Computed values

When an In atom (bonded to 6 O; 3.94 Å from the defect) at an O vacancy holding one H (charge -1; as H on metal; the missing O was bonded to 1 Ga and 3 Zn; nearest metals Zn at 1.8 Å, Zn at 1.9 Å, Zn at 2.0 Å, Ga at 3.0 Å and In at 3.3 Å) in amorphous-phase InGaZnO4 is calculated with LAK on r²SCAN geometries (remark: such values missed their lab check, which had only other elements; a learned potential made the glass; it may ionize in a larger cell; metals trap two of the electrons, and in HSE06 such forms are almost never as stable as charge +1), the C_Q(¹¹⁵In) is 156 MHz.
When an In atom (bonded to 5 O; 3.60 Å from the defect) at an O vacancy (charge 0; the missing O was bonded to 1 In, 1 Ga and 1 Zn; nearest metals Ga at 1.4 Å, In at 1.8 Å, Zn at 2.0 Å, In at 3.6 Å and In at 3.8 Å) in In-Ga-Zn oxide (amorphous, 2:1:1 metal atomic ratio) is calculated with HSE06 on r²SCAN geometries (remark: such values missed their lab check, which had only other elements; a learned potential made the glass), the C_Q(¹¹⁵In) is 299 MHz.
We ran LAK on r²SCAN geometries on an In atom (bonded to 5 O at 2.04 to 2.53 Å) in In-Ga-Zn oxide (amorphous, 2:2:1 metal atomic ratio) (defect-free, quenched sample 6) (remark: such values missed their lab check, which had only other elements; a learned potential made the glass) and found that its C_Q(¹¹⁵In) is -218 MHz.
When an In atom (bonded to 5 O; 3.30 Å from the defect) at an O vacancy holding two H (charge 0; as two H on metals; the missing O was bonded to 4 In; nearest metals In at 1.9 Å, In at 2.2 Å, In at 2.4 Å, In at 2.4 Å and Ga at 3.4 Å) in amorphous In-Ga-Zn oxide (In:Ga:Zn = 3:1:2) is calculated with r2SCAN meta-GGA (remark: such values missed their lab check, which had only other elements; a learned potential made the glass), the C_Q(¹¹⁵In) is -120 MHz and the quadrupolar asymmetry parameter ηQ is 0.85.
When an In atom (bonded to 6 O; 2.98 Å from the defect) at an O vacancy holding two H (charge +2; as one H on metal and a hydroxyl; the missing O was bonded to 2 Ga and 1 Zn; nearest metals Ga at 1.9 Å, Ga at 2.0 Å, Zn at 2.9 Å, Ga at 3.3 Å and Ga at 3.3 Å) in In-Ga-Zn oxide (amorphous, 1:3:2 metal atomic ratio) is calculated with HSE06 on r²SCAN geometries (remark: such values missed their lab check, which had only other elements; a learned potential made the glass), the C_Q(¹¹⁵In) is 321 MHz.
When an In atom (bonded to 6 O; 3.91 Å from the defect) at interstitial H (charge +1; as a hydroxyl; nearest metals In at 2.3 Å, In at 2.5 Å, In at 2.6 Å, Ga at 2.6 Å and In at 3.2 Å) in amorphous In-Ga-Zn oxide (In:Ga:Zn = 5:1:3) is calculated with r2SCAN meta-GGA (remark: such values missed their lab check, which had only other elements; a learned potential made the glass), the C_Q(¹¹⁵In) is -103 MHz and the quadrupolar asymmetry parameter ηQ is 0.55.
When an In atom (bonded to 6 O at 2.05 to 2.38 Å) in In-Ga-Zn oxide (amorphous, 2:1:3 metal atomic ratio) (defect-free, quenched sample 1) is calculated with HSE06 on r²SCAN geometries (remark: such values missed their lab check, which had only other elements; a learned potential made the glass; the sign means little, as η is near 1), the C_Q(¹¹⁵In) is -323 MHz.
When an In atom (bonded to 5 O; to 6 O without the defect; 2.38 Å from the defect) at an O vacancy holding one H (charge +1; as H on metal; the missing O was bonded to 3 In and 1 Ga; nearest metals Ga at 1.8 Å, In at 2.3 Å, In at 2.4 Å, In at 2.8 Å and In at 3.7 Å) in non-crystalline In-Ga oxide of metal composition In:Ga = 3:1 is calculated with HSE06 on r²SCAN geometries (remark: such values missed their lab check, which had only other elements; a learned potential made the glass), the C_Q(¹¹⁵In) is 205 MHz.
We ran LAK on r²SCAN geometries on an In atom (bonded to 6 O; to 5 O without the defect; 3.09 Å from the defect) at an O vacancy (charge +2; the missing O was bonded to 1 In and 2 Ga; nearest metals Ga at 2.3 Å, Ga at 2.3 Å, Ga at 2.6 Å, Ga at 2.8 Å and In at 3.1 Å) in non-crystalline In-Ga oxide of metal composition In:Ga = 1:1 (remark: such values missed their lab check, which had only other elements; a learned potential made the glass) and found that its C_Q(¹¹⁵In) is -399 MHz.
We ran LAK on r²SCAN geometries on an In atom (bonded to 5 O at 2.04 to 2.30 Å) in In-Ga-Zn oxide (amorphous, 10:1:1 metal atomic ratio) (defect-free, quenched sample 4) (remark: such values missed their lab check, which had only other elements; a learned potential made the glass) and found that its C_Q(¹¹⁵In) is -337 MHz.
We ran r2SCAN meta-GGA on an In atom (bonded to 5 O; 3.85 Å from the defect) at an O vacancy holding one H (charge +1; as H on metal; the missing O was bonded to 1 In, 2 Ga and 1 Zn; nearest metals Ga at 1.8 Å, Ga at 2.1 Å, In at 2.2 Å, Zn at 2.4 Å and Zn at 3.6 Å) in amorphous In-Ga-Zn oxide (In:Ga:Zn = 1:2:1) (remark: such values missed their lab check, which had only other elements; a learned potential made the glass) and found that its C_Q(¹¹⁵In) is 243 MHz and its quadrupolar asymmetry parameter ηQ is 0.73.
When an In atom (bonded to 5 O at 2.01 to 2.25 Å) in In-Ga-Zn oxide (amorphous, 4:1:1 metal atomic ratio) (defect-free, quenched sample 1) is calculated with LAK on r²SCAN geometries (remark: such values missed their lab check, which had only other elements; a learned potential made the glass; the sign means little, as η is near 1), the C_Q(¹¹⁵In) is -326 MHz.